Simulation summary

ordered Mg₀.₂₅Zn₀.₇₅O in Cm, monoclinic by PBEsol => formation energy -1.80 eV atom⁻¹
Cd6SeTe5 in P-3m1 by PBEsol+D3 (remark: doubtful: it includes the strain energy of another functional's geometry) => formation energy -0.30 eV atom⁻¹
ordered WSe₀.₅Te₁.₅ in P6̄m2, hexagonal, P3m1 chemical order, 0% hetero-pairs by rev-vdW-DF2 => formation energy -0.15 eV atom⁻¹
HfMoSe₂Te₂ in P2/m, monoclinic by PET-OMAD-S (machine-learned potential) (remark: doubtful: it includes the strain energy of another functional's geometry) => formation energy -0.61 eV atom⁻¹
AgCu₅Sn₂ in Pm, monoclinic by MACE-MPA-0 (machine-learned potential) => formation energy 0.04 eV atom⁻¹
ZrSe in P63/mmc by r2SCAN => formation energy -1.46 eV atom⁻¹
MgHf2Ti in Pmm2 by PBEsol => formation energy 0.15 eV atom⁻¹
TiMoS₄, two-dimensional (2D) nanosheet by LDA => formation energy -1.09 eV atom⁻¹